First-principles data

Q: What does RPBE ΔSCF on r2SCAN+rVV10 geometries give for a surface Mo atom (bonded to 10 Mo, and to Al of the adsorbate; 0.1 Å below the adsorbate-free surface's top heavy atom) beside intact adsorbed AlCl3 on clean (110) surface of molybdenum (0.89 nm⁻² coverage) (remark: its lab check passed, but had no case like this; at best metastable, as a reacted form is lower)?
A: The Mo 3d5/2 core-electron binding energy (CEBE) from EF on a scale anchored to one measured line is 227.42 eV and the binding energy offset of the molybdenum 3d5/2 photoemission peak from the substrate's own peak is -0.48 eV.